{"compound": "reaction (Cp)* → cyclo[CCHCHCHCH]* + H* on Si-terminated tetragonal MoSi2(112)", "method": "r2SCAN+rVV10//rev-vdW-DF2", "remark": "the same calculation in rev-vdW-DF2 missed its lab check; the surface itself rearranges", "forward activation barrier from the adsorbed reactant [eV]": 1.57}
{"compound": "α-cristobalite SiO2(101) with 4.9 Q3 silanols (single Si-OH) per nm²", "system": "reaction O-Hf(NEtMe)3* → O-Hf(NEtMe)(NMeCHMe)* + HNEtMe (hydrogen transfer between ligands; following O-H* + Hf(NEtMe)4 → O-Hf(NEtMe)3* + HNEtMe; the grafted Hf is bonded to one O and one OH of the surface), 1.63 nm² simulation cell", "method": "r2SCAN+rVV10", "remark": "not checked against measurements", "activation energy barrier (E_a) [eV]": 1.42}
{"compound": "OH-covered wurtzite ZnO(0001) with 5.6 bridging OH groups per nm²", "system": "reaction O-ZnEt* → O-ZnH* + CH2=CH2 (β-hydride elimination; following O-H* + ZnEt2 → O-ZnEt* + C2H6; the grafted Zn is bonded to one O and one OH of the surface), 1.08 nm² simulation cell", "method": "r2SCAN+rVV10", "remark": "the polar slab has an unscreened field", "Zn-H bond length of the newly formed bond in the product [Å]": 1.64}
{"compound": "gas-phase reaction WCl3(OiPr)3 → WCl2(OiPr)3 + Cl", "method": "PBE0-D3(BJ)", "remark": "the functionals disagree widely", "bond-breaking enthalpy at 298 K [kJ mol⁻¹]": 298.0, "ΔS_rxn at 298 K and 1 bar [J/(mol K)]": 152}
{"compound": "α-Si3N4", "system": "erbium atom occupying a silicon lattice site (Er_Si), 6c site, 4-fold coordinated by nitrogen, average site–N distance 1.74 Å", "method": "r²SCAN", "Bader charge on Er for defect charge state q = +1 [e]": 2.07, "Bader charge on Er for defect charge state q = 0 [e]": 2.05, "Bader charge on Er for defect charge state q = -1 [e]": 1.96}
{"compound": "cubic BAs", "system": "fluorine interstitial (F_i), charge -1, defect conc. 1E20 cm-3, w/o free-carrier scattering", "method": "PBEsol (partly with r2SCAN force constants) + T-matrix and Boltzmann transport", "remark": "the same calculation in r2SCAN missed its lab check on dopants that give free carriers", "lattice thermal conductivity reduction at 300 K [%]": 79, "added lattice thermal resistivity Δ(1/κ_L) at 300 K [m K/kW]": 2.9}
{"compound": "gas-phase reaction Rh(hfac)(CO)2 + H2 → RhH(CO)2 + Hhfac", "system": "hfac: hexafluoroacetylacetonato", "method": "transition-state theory on ωB97M-V//PBE0-D3(BJ)", "remark": "not checked against measurements; the saddle lies below the separated products; oxidative addition wasn't searched", "log10 of the reaction frequency per molecule (s⁻¹) in 100 Pa of co-reactant at 200 °C": -7.1, "log10 of the reaction frequency per molecule (s⁻¹) in 100 Pa of co-reactant at 300 °C": -5.0, "log10 of the reaction frequency per molecule (s⁻¹) in 100 Pa of co-reactant at 400 °C": -3.6}
{"compound": "otherwise clean Si(001) surface in its 2×1 reconstruction under +1.5% in-plane strain", "system": "reaction Cl* + H* → HCl(g) (recombinative desorption) at the two atoms of one dimer (Si-Cl and Si-H), 2.44 nm² simulation cell", "method": "r2SCAN+rVV10", "zero-point energy correction to the reaction energy to the separated products [eV]": -0.08}
{"compound": "polar dissociation of an isolated FeI2(CO)2 molecule to FeI2(CO)⁻ and CO⁺ by electron impact", "method": "B2GP-PLYP-D3(BJ)//ωB97X-D3(BJ)", "remark": "not checked against measurements; a ground state's spin is unsure; spin-contaminated", "minimum energy thermochemically required for the reaction at 0 K [eV]": 11.60}
{"compound": "an extra Ag atom in amorphous Ti42C17N41", "system": "relaxed from the largest voids, mean over sites", "method": "RPBE on r2SCAN geometries", "remark": "the same calculation in r2SCAN missed its lab check; a learned potential made the glass; the glass settled further at some sites; single hops understate the barrier to diffusion", "energy barrier of the most facile single hop [eV]": 0.98, "insertion energy at the transition state of the easiest hop, with respect to bulk Ag [eV]": 2.65}
{"compound": "Ti2InC", "space_group": "P63/mmc", "method": "RPBE", "remark": "not checked against measurements", "total Fermi surface area, summed over both spins [Å⁻²]": 14.8, "v_F (Fermi-surface average) [×10⁵ m/s]": 4.86, "DOS at E_F [states/(eV atom)]": 0.309}
{"compound": "gas-phase reaction SiMe(OMe)3 + H2O → Si(OH)(OMe)3 + CH4", "method": "ωB97M-V//PBE0-D3(BJ)", "reaction enthalpy at 298 K [kJ mol⁻¹]": -110.3, "Gibbs free energy of reaction at 298 K and 1 bar [kJ mol⁻¹]": -106, "Gibbs free energy of reaction at 500 K and 1 bar [kJ mol⁻¹]": -103, "Gibbs free energy of reaction at 700 K and 1 bar [kJ mol⁻¹]": -100}